formula & symmetry & method & distance to the next valence band [eV] \\
\hline
Fr2Cd2O3 & C2/m & r2SCAN meta-GGA & 0.00 \\
Rb$_{3}$KTl$_{2}$Cl$_{6}$ & C2/m & r2SCAN+rVV10 & 0.00 \\